HSE06 on r2SCAN geometries gives an O atom (bonded to 1 In, 1 Ga and 1 Zn; 3.04 Å from the defect) at an O vacancy holding one H (charge +1; as H on metal; the missing O was bonded to 2 In, 1 Ga and 1 Zn; nearest metals Zn at 1.9 Å, In at 2.2 Å, Ga at 2.4 Å, In at 2.6 Å and Zn at 3.1 Å) in amorphous In-Ga-Zn-O (In:Ga:Zn = 2:1:2) (remark: such values missed their lab check; a learned potential made the glass; the sign means little, as η is near 1) a NQCC C_Q for ¹⁷O of 4.35 MHz.
r2SCAN predicts that an O atom (bonded to 1 In, 1 Ga and 2 Zn; to 2 In, 1 Ga and 2 Zn without the defect; 3.16 Å from the defect) at an O vacancy (charge 0; the missing O was bonded to 2 In, 1 Ga and 1 Zn; nearest metals In at 2.0 Å, In at 2.1 Å, Ga at 2.4 Å, Zn at 2.4 Å and In at 3.2 Å) in amorphous InGaZnO4 (remark: such values missed their lab check; a learned potential made the glass) has a NQCC C_Q for ¹⁷O of -2.36 MHz and a quadrupolar asymmetry parameter η_Q of 0.36.
r2SCAN with semicore states gives an O atom (bonded to 2 In, 1 Ga and 1 Zn at 1.82 to 2.44 Å) in amorphous In-Ga-Zn-O (In:Ga:Zn = 2:1:1) (pristine, quenched model 2) (remark: such values missed their lab check; a learned potential made the glass) a NQCC C_Q for ¹⁷O of 4.82 MHz.
HSE06 on r2SCAN geometries gives an O atom (bonded to 1 In, 2 Ga and 1 Zn at 1.88 to 2.49 Å) in amorphous In-Ga-Zn-O (In:Ga:Zn = 4:1:1) (pristine, quenched model 2) (remark: such values missed their lab check; a learned potential made the glass) a NQCC C_Q for ¹⁷O of 4.99 MHz.
r2SCAN with semicore states predicts that an O atom (bonded to 2 Ga and 1 Zn at 1.87 to 1.91 Å) in amorphous In-Ga-Zn-O (In:Ga:Zn = 1:1:2) (pristine, quenched model 6) (remark: such values missed their lab check; a learned potential made the glass) has a NQCC C_Q for ¹⁷O of 6.83 MHz.
HSE06 on r2SCAN geometries predicts that an O atom (bonded to 1 Ga and 2 Zn; 3.39 Å from the defect) at an O vacancy holding one H (charge -1; as H on metal; the missing O was bonded to 4 Zn; nearest metals Zn at 1.4 Å, Zn at 1.6 Å, Zn at 1.8 Å, Zn at 2.2 Å and Zn at 3.6 Å) in non-crystalline Ga-Zn oxide of metal composition Ga:Zn = 1:5 (remark: such values missed their lab check; a learned potential made the glass; metals trap two of the electrons, and in HSE06 such forms are almost never as stable as charge +1) has a NQCC C_Q for ¹⁷O of 4.35 MHz.
LAK on r2SCAN geometries gives an O atom (bonded to 2 In and 2 Zn; 3.89 Å from the defect) at interstitial H (charge -1; as H on metal; nearest metals In at 1.9 Å, In at 2.1 Å, In at 3.0 Å, Zn at 3.3 Å and Ga at 3.6 Å) in amorphous In-Ga-Zn-O (In:Ga:Zn = 4:2:3) (remark: such values missed their lab check; a learned potential made the glass; usually not the lowest form at this charge; the sign means little, as η is near 1) a NQCC C_Q for ¹⁷O of -1.89 MHz.
LAK on r2SCAN geometries gives an O atom (bonded to 3 Ga at 1.85 to 1.92 Å) in non-crystalline In-Ga oxide of metal composition In:Ga = 1:5 (pristine, quenched model 1) (remark: such values missed their lab check; a learned potential made the glass) a NQCC C_Q for ¹⁷O of 4.35 MHz.
HSE06 on r2SCAN geometries predicts that an O atom (bonded to 1 In and 2 Ga; 1.78 Å from the defect) at interstitial H (charge +1; as a hydroxyl; nearest metals In at 2.6 Å, In at 2.7 Å, Ga at 2.8 Å, In at 2.8 Å and Ga at 2.9 Å) in non-crystalline In-Ga oxide of metal composition In:Ga = 1:1 (remark: such values missed their lab check; a learned potential made the glass) has a NQCC C_Q for ¹⁷O of 4.38 MHz.
LAK on r2SCAN geometries predicts that an O atom (bonded to 2 In and 1 Zn; 3.18 Å from the defect) at interstitial H (charge -1; as H on metal; nearest metals Zn at 1.7 Å, Zn at 1.7 Å, In at 3.0 Å, In at 3.2 Å and Ga at 3.3 Å) in amorphous In-Ga-Zn-O (In:Ga:Zn = 3:1:2) (remark: such values missed their lab check; a learned potential made the glass; the structure isn't a minimum in HSE06; usually not the lowest form at this charge; includes a lasting rearrangement of the glass) has a NQCC C_Q for ¹⁷O of 3.65 MHz.
r2SCAN gives an O atom (bonded to 4 Zn; 3.42 Å from the defect) at an O vacancy (charge +2; the missing O was bonded to 1 In, 1 Ga and 2 Zn; nearest metals Zn at 1.7 Å, Zn at 2.1 Å, Ga at 2.3 Å, In at 2.7 Å and Zn at 3.1 Å) in amorphous In-Ga-Zn oxide (In:Ga:Zn = 1:1:4) (remark: such values missed their lab check; a learned potential made the glass) a NQCC C_Q for ¹⁷O of 2.53 MHz and a quadrupolar asymmetry parameter η_Q of 0.65.